HSE06 on r²SCAN geometries gives W substituting for Si at the C-core basal-plane 30° Shockley partial in SiC (P63mc, No. 186) (4H polytype, Burgers vector 1/3⟨1-100⟩, line along ⟨11-20⟩, glide plane (0001), core structure: glide set, with its core atoms paired along the line, one defect per 12.3 Å of line) (remark: the same calculation in r2SCAN missed its lab check in Si) a binding energy to the dislocation (positive = attractive) for a mid-gap Fermi level, charge state 0 at the core and +1 in the bulk of 1.35 eV, a defect–dislocation interaction energy at defect charge q = +2, with attraction counted as positive of 0.67 eV, a defect–dislocation interaction energy at defect charge q = +1, with attraction counted as positive of 1.16 eV and a defect–dislocation interaction energy at defect charge q = 0, with attraction counted as positive of 1.47 eV.
dielectric-dependent r²SCAN hybrid on r²SCAN geometries predicts that nitrogen replacing germanium at the Shockley partial of 30° character in Ge (Fd-3m, No. 227) (Burgers vector 1/6⟨112⟩, line along ⟨110⟩, glide plane (111), core structure: glide set, with its core atoms paired along the line, one defect per 16.1 Å of line) (remark: the same calculation in r2SCAN missed its lab check in Si; the core shifts or is rebuilt, so it depends on the defects' spacing; an electronic state is unsure) has a defect–dislocation interaction energy at defect charge q = -1, with attraction counted as positive of 1.20 eV.
DFT-r2SCAN predicts that a missing phosphorus atom in the phosphorus-terminated core of the 90° Shockley partial in InP (F-43m, No. 216) (Burgers vector 1/6⟨112⟩, line along ⟨110⟩, glide plane (111), core structure: glide set, with the double-period reconstruction, one defect per 16.7 Å of line) (remark: this method missed its lab check in Si; includes the potential of a charged line, which depends on the cell; a neighbour fills the vacancy at the core or in the bulk) has an Eb to the dislocation (Eb > 0 attractive), EF − E_VBM = 0.49 eV of 1.55 eV and an Eb to the dislocation (Eb > 0 attractive), EF − E_VBM = 1.03 eV of 2.15 eV.
DFT-r2SCAN gives Ti substituting for Ga at the Ga-core Lomer edge dislocation in GaAs (F-43m, No. 216) (Burgers vector 1/2⟨110⟩, line along ⟨110⟩, glide plane (001), core structure: 5/7 ring, one defect per 16.0 Å of line) (remark: this method missed its lab check in Si; may be much too strong, as the cell's other dislocations add to the shear; the crystal between the cell's cores is strongly sheared) an Eb to the dislocation (Eb > 0 attractive), EF − E_VBM = 0.24 eV of 0.68 eV and an Eb to the dislocation (Eb > 0 attractive), EF − E_VBM = 0.37 eV of 0.68 eV.
HSE06 on r²SCAN geometries gives Ga on Si's site at the perfect screw dislocation in Si (Fd-3m) (Burgers vector 1/2⟨110⟩, line along ⟨110⟩, core structure: glide set, reconstructed with a double period, one defect per 15.4 Å of line) (remark: the same calculation in r2SCAN missed its lab check) a defect–dislocation interaction energy at defect charge q = -1, with attraction counted as positive of 0.27 eV.
HSE06 on r²SCAN geometries predicts that Mn on Ga's site at the perfect basal screw dislocation in GaN (P63mc) (Burgers vector 1/3⟨11-20⟩, line along ⟨11-20⟩, core structure: shuffle set, in the middle of a six-membered ring, one defect per 12.7 Å of line) (remark: the same calculation in r2SCAN missed its lab check in Si) has an Eb to the dislocation (Eb > 0 attractive), EF − E_VBM = 0.16 eV of 0.79 eV and an Eb to the dislocation (Eb > 0 attractive), EF − E_VBM = 2.98 eV of 0.87 eV.